Computed values

[LDA] SnGe3SeTe3 (Pm), biaxially strained by -0.5% in the (001) plane: V/N = 26.5 Å3/atom
[r2SCAN] Ba3CaTe4 (Cmmm): static k value = 12.6
[N12] InGaP2 (Cmmm), at 6 GPa: V/N = 21.9 Å3/atom
[PBEsol] La2Rh (R-3m) (remark: doubtful: it relaxed to a cell whose proportions differ from the given one's by over 8%): V/N = 29.4 Å3/atom
[LAK] RbYO2 (P63/mmc): conduction-band effective mass = 0.63 m0
[optB86b-vdW+U] PbHg3ZnTe5 (R3m) (remark: doubtful: the gap is so narrow that the bands may be crossed or inverted): calculated bandgap energy = 0.09 eV
[PBEsol] SrHfIr2Al (I-4m2): lowest Γ-point phonon frequency excluding acoustic modes (imaginary reported as negative) = 104.2 cm^-1, phonon-limited basal-plane resistivity at 300 K = 23.90 uOhm cm, e-ph resistivity at 300 K (I ∥ c) = 22.38 uOhm cm, electron-phonon coupling strength λ = 0.279, mean free path l_e of conduction electrons at 300 K = 8.436 nm
[HSE06] ordered AlP0.75As0.25 (I-42m): calculated direct gap E_g,dir = 2.227 eV